DFT results

Compound  Case  Method  Remark  Result
gaseous HNMe2⁺  doublet, cation of: dimethylamine  ωB97X-D3(BJ)  -  shortest C-H bond length 1.089 Å; longest C-H bond length 1.103 Å; C-N bond length 1.433 Å; N-H bond length 1.019 Å
gaseous CH3C≡CH  name: propyne  ωB97X-D3(BJ)  -  shortest C-H bond length 1.065 Å; longest C-H bond length 1.092 Å; shortest C-C bond length 1.198 Å; longest C-C bond length 1.462 Å
gaseous nacnac  name: the neutral radical of the N,N'-dimethyl-2,4-pentanediiminato ligand  ωB97X-D3(BJ)  -  shortest C-H bond length 1.093 Å; longest C-H bond length 1.106 Å; shortest C-N bond length 1.301 Å; longest C-N bond length 1.448 Å; shortest C-C bond length 1.436 Å; longest C-C bond length 1.518 Å
gaseous CHF2OCH3⁺  doublet, cation of: difluoromethyl methyl ether  ωB97X-D3(BJ)  -  shortest C-H bond length 1.088 Å; longest C-H bond length 1.118 Å; shortest C-O bond length 1.368 Å; longest C-O bond length 1.524 Å; C-F bond length 1.308 Å
gaseous allyl  name: allyl radical  ωB97X-D3(BJ)  -  shortest C-H bond length 1.083 Å; longest C-H bond length 1.088 Å; C-C bond length 1.381 Å
gaseous EtC≡CEt⁺  doublet, cation of: 3-hexyne  ωB97X-D3(BJ)  -  shortest C-H bond length 1.098 Å; longest C-H bond length 1.114 Å; shortest C-C bond length 1.252 Å; longest C-C bond length 1.531 Å
gaseous PhOMe  name: anisole  ωB97X-D3(BJ)  -  shortest C-H bond length 1.091 Å; longest C-H bond length 1.104 Å; shortest C-O bond length 1.366 Å; longest C-O bond length 1.415 Å; shortest C-C bond length 1.390 Å; longest C-C bond length 1.403 Å
gaseous NiPr  name: isopropylnitrene  ωB97X-D3(BJ)  -  shortest C-H bond length 1.091 Å; longest C-H bond length 1.104 Å; C-C bond length 1.537 Å; C-N bond length 1.419 Å
gaseous CH2=CMeCOOMe⁻  doublet, anion of: methyl methacrylate  ωB97X-D3(BJ)  the ion is at best metastable  shortest C-H bond length 1.092 Å; longest C-H bond length 1.106 Å; shortest C-O bond length 1.257 Å; longest C-O bond length 1.414 Å; shortest C-C bond length 1.410 Å; longest C-C bond length 1.514 Å
gaseous THF  name: tetrahydrofuran  ωB97X-D3(BJ)  -  shortest C-H bond length 1.100 Å; longest C-H bond length 1.107 Å; C-C bond length 1.531 Å; C-O bond length 1.429 Å
gaseous Htriaz⁻  doublet, anion of: 1,3-diisopropyltriazene  ωB97X-D3(BJ)  more diffuse functions might bind the anion more; the ion is at best metastable  shortest C-H bond length 1.100 Å; longest C-H bond length 1.116 Å; shortest C-C bond length 1.528 Å; longest C-C bond length 1.539 Å; shortest C-N bond length 1.448 Å; longest C-N bond length 1.466 Å
gaseous thd  name: the neutral radical of the 2,2,6,6-tetramethyl-3,5-heptanedionato ligand  ωB97X-D3(BJ)  -  shortest C-H bond length 1.094 Å; longest C-H bond length 1.102 Å; shortest C-C bond length 1.463 Å; longest C-C bond length 1.541 Å; C-O bond length 1.226 Å
gaseous 1-C6H12⁺  doublet, cation of: 1-hexene  ωB97X-D3(BJ)  -  shortest C-H bond length 1.096 Å; longest C-H bond length 1.102 Å; shortest C-C bond length 1.405 Å; longest C-C bond length 1.607 Å
gaseous HNMe2  name: dimethylamine  ωB97X-D3(BJ)  -  shortest C-H bond length 1.092 Å; longest C-H bond length 1.103 Å; C-N bond length 1.454 Å; N-H bond length 1.012 Å
gaseous HiPr-fmd⁺  doublet, cation of: N,N'-diisopropylformamidine  ωB97X-D3(BJ)  -  shortest C-H bond length 1.100 Å; longest C-H bond length 1.106 Å; shortest C-C bond length 1.534 Å; longest C-C bond length 1.541 Å; shortest C-N bond length 1.317 Å; longest C-N bond length 1.473 Å
gaseous Me2O  name: dimethyl ether  ωB97X-D3(BJ)  -  shortest C-H bond length 1.091 Å; longest C-H bond length 1.099 Å; C-O bond length 1.408 Å